DFT results

With DFT-r2SCAN, we obtain for the orthorhombic CuY3O(023) surface (space group #63) a surface energy of 1.16 J/m2.

Calculations on the (101) surface of Sr2NiWO6 (space group I4/m) with DFT-r2SCAN (remark: may be polar) yield a surface energy of 1.69 J/m2.

With DFT-r2SCAN, we obtain for the cubic Sr4NaB3N6(100) surface (space group #229) a surface energy of 1.13 J/m2.

Calculations on the ilmenite-type manganese metagermanate(0001) surface (space group #148) with DFT-r2SCAN yield a surface energy of 0.79 J/m2.

With DFT-r2SCAN, we obtain for the orthorhombic Al3Sc7(100) surface (space group #71) a surface energy of 1.26 J/m2.

With DFT-r2SCAN, we obtain for the tetragonal GaIn3Te4(310) surface (space group #121) a surface energy of 0.14 J/m2.

With r²SCAN+rVV10, we obtain for the pyrochlore scandium pyrogermanate(111) surface (remark: may be polar) a surface energy of 2.17 J/m2.

Calculations on the orthorhombic AlCdCuTe3(301) surface (space group #21) with DFT-r2SCAN yield a surface energy of 0.36 J/m2.

With DFT-r2SCAN, we obtain for the half-Heusler titanium nickel tin(100) surface (spin-unpolarized) a surface energy of 2.04 J/m2.

With r²SCAN+rVV10, we obtain for the monoclinic In2HgTe2(013) surface (space group #11) (remark: perhaps lowered by a distortion) a surface energy of 0.36 J/m2.

With DFT-r2SCAN, we obtain for the trigonal AlGaN2(01-13) surface (space group #156) a surface energy of 2.73 J/m2.

With r²SCAN+rVV10, we obtain for the hexagonal Tb4TeS3(20-21) surface (space group #194) a surface energy of 1.20 J/m2.

Calculations on the wurtzite lanthanum nitride(10-10) surface with r²SCAN+rVV10 yield a surface energy of 0.98 J/m2.

With DFT-r2SCAN, we obtain for the orthorhombic Ca2BiO6As(010) surface (space group #36) a surface energy of 0.62 J/m2.

Calculations on the (10-10) facet of trigonal cadmium selenide (CdSe) (space group #154) with r²SCAN+rVV10 yield a surface energy of 0.49 J/m2.

With DFT-r2SCAN, we obtain for the tetragonal Zn2Cu4Dy(312) surface (space group #139) a surface energy of 1.53 J/m2.

Calculations on the orthorhombic CdAsP(010) surface (space group #33) with DFT-r2SCAN (remark: may be polar) yield a surface energy of 0.64 J/m2.

Calculations on the tetragonal ZnNb4Si(112) surface (space group #124) with DFT-r2SCAN yield a surface energy of 2.33 J/m2.

With DFT-r2SCAN, we obtain for the (01-12) surface of FeZrF6 (space group R-3) a surface energy of 0.35 J/m2.

Calculations on the rock-salt potassium hydride(210) surface with DFT-r2SCAN yield a surface energy of 0.27 J/m2.

With DFT-r2SCAN, we obtain for the hexagonal Y3PbN2(10-11) surface (space group #194) a surface energy of 1.26 J/m2.

With DFT-r2SCAN, we obtain for the monoclinic Hf4C2N(201) surface (space group #12) a surface energy of 2.31 J/m2.

With r²SCAN+rVV10, we obtain for the (213) surface of AgCu2SbS4 (space group I-4) a surface energy of 0.51 J/m2.

With DFT-r2SCAN, we obtain for the orthorhombic Sc7Si2Te2(011) surface (space group #44) a surface energy of 0.89 J/m2.

Calculations on the tetragonal Al2Zr4S(213) surface (space group #122) with DFT-r2SCAN yield a surface energy of 1.58 J/m2.

With r²SCAN+U+rVV10, we obtain for the (20-21) facet of trigonal potassium fluorotitanate (K2TiF6) (space group #164) a surface energy of 0.34 J/m2.

With DFT-r2SCAN, we obtain for the hexagonal Al3MoHf2(21-30) surface (space group #194) a surface energy of 1.91 J/m2.

With DFT-r2SCAN, we obtain for the (211) surface of SrGa2Te4 (space group I-4) a surface energy of 0.37 J/m2.

Calculations on the (001) surface of CeB2O4Cl (space group P-1) with r²SCAN+rVV10 yield a surface energy of 0.44 J/m2.

With DFT-r2SCAN, we obtain for the (310) surface of ZrSiO4 (space group I41/amd) a surface energy of 1.30 J/m2.

Calculations on the tetragonal AlAgSiTe4(110) surface (space group #82) with r²SCAN+rVV10 (remark: may be polar) yield a surface energy of 0.59 J/m2.

With DFT-r2SCAN, we obtain for the rhombohedral Cu15Ca2Li2(10-10) surface (space group #166) a surface energy of 1.40 J/m2.